DFT results

[PBEsol] Y segregated at the Σ5 (210)[001] symmetric tilt grain boundary in bcc Mo, 1 solute atom per 0.89 nm² (remark: only its sign in r2SCAN was checked against measurements): Rice-Wang change in cleavage work per impurity atom (negative when embrittling), impurity left in place on cleavage = -0.95 eV